According to harmonic transition-state theory on RPBE//rev-vdW-DF2, the reaction RuH2* → RuH* + H* on Ru(0001) has a 200 °C forward rate constant, log10(k/s⁻¹) of 12.0, a 300 °C forward rate constant, log10(k/s⁻¹) of 12.2, a 400 °C forward rate constant, log10(k/s⁻¹) of 12.3 and a common logarithm of the rate constant of the back reaction in s⁻¹ per site, at 300 °C and unit coverages of 11.1.
At the harmonic transition-state theory on optB88-vdW//rev-vdW-DF2 level, the bond scission of adsorbed MoO2I that gives MoOI* and O* on molybdenum (110) (remark: the same calculation in rev-vdW-DF2 missed its lab check on barriers; a bond is so stretched that an adsorbate may be little more than its pieces; the saddle has no imaginary mode on a rigid slab; an earlier saddle may be higher) shows a 200 °C forward rate constant, log10(k/s⁻¹) of 9.9, a 300 °C forward rate constant, log10(k/s⁻¹) of 10.4 and a 400 °C forward rate constant, log10(k/s⁻¹) of 10.7.
At the harmonic transition-state theory on rev-vdW-DF2 level, breakdown of CCCCC already adsorbed on rhodium (111) into CCC* and C2* (remark: this method missed its lab check on barriers) shows a 200 °C forward rate constant, log10(k/s⁻¹) of -3.3, a 300 °C forward rate constant, log10(k/s⁻¹) of -0.5, a 400 °C forward rate constant, log10(k/s⁻¹) of 1.4 and a common logarithm of the rate constant of the back reaction in s⁻¹ per site, at 300 °C and unit coverages of 1.5.